Computed values

## Cs2Cd2BrCl5 (space group Cm, #8)
PET-MAD-S 1.6 (machine-learned potential) results
atomic volume: 30.0 A^3/atom